DFT results

Q: What does HSE give for C on O's site next to Zn on Al's site in alpha-Al2O3 [R-3c] (charge 0, spin 1/2, about C1 symmetry, nucleus: O with 4 Al at 1.83 to 1.98 Å, 2.5 Å from the atom with the most spin) (remark: this charge is never the stable one)?
A: The smallest-magnitude principal value of the ¹⁷O hyperfine tensor is -13.4 MHz, the oxygen-17 hyperfine interaction tensor eigenvalue with the middle absolute value is -13.4 MHz, the largest-magnitude principal value of the ¹⁷O hyperfine tensor is -41.1 MHz and the core-polarization contribution to the ¹⁷O isotropic hyperfine coupling constant is 7.21 MHz.

Task: estimate the HSE result for phosphorus on the silicon site neighboring aluminum on the silicon site in zircon-type ZrSiO$_{4}$ (charge +1, spin 1/2, about Cs symmetry, nucleus: O with 1 Al at 1.81 Å and 2 Zr at 2.23 to 2.34 Å, with the most spin).
Answer: smallest-magnitude principal value of the ¹⁷O hyperfine tensor 77.6 MHz, oxygen-17 hyperfine interaction tensor eigenvalue with the middle absolute value 79.7 MHz, largest-magnitude principal value of the ¹⁷O hyperfine tensor -299 MHz and core-polarization contribution to the ¹⁷O isotropic hyperfine coupling constant 106 MHz

Q: What does HSE give for tungsten on the hafnium site neighboring silicon on the hafnium site in HZO [Pc] (polar orthorhombic phase, Hf and Zr in alternate (001) planes, charge -1, spin 3/2, about C1 symmetry, nucleus: O with 1 Zr at 2.09 Å, 1 W at 2.13 Å and 1 Hf at 2.14 Å, 2.13 Å from the atom with the most spin)?
A: The smallest-magnitude principal value of the ¹⁷O hyperfine tensor is -1.49 MHz, the oxygen-17 hyperfine interaction tensor eigenvalue with the middle absolute value is 1.88 MHz, the largest-magnitude principal value of the ¹⁷O hyperfine tensor is 5.31 MHz and the core-polarization contribution to the ¹⁷O isotropic hyperfine coupling constant is 1.29 MHz.

Q: What does HSE give for zinc on the germanium site in rutile germania [P4$_{2}$/mnm] (charge 0, spin 1, about Cs symmetry, nucleus: O with 2 Ge at 1.81 to 1.83 Å and 1 Zn at 1.95 Å, 4.04 Å from the atom with the most spin)?
A: The smallest-magnitude principal value of the ¹⁷O hyperfine tensor is 1.23 MHz, the oxygen-17 hyperfine interaction tensor eigenvalue with the middle absolute value is 1.24 MHz, the largest-magnitude principal value of the ¹⁷O hyperfine tensor is -16.2 MHz and the core-polarization contribution to the ¹⁷O isotropic hyperfine coupling constant is 4.71 MHz.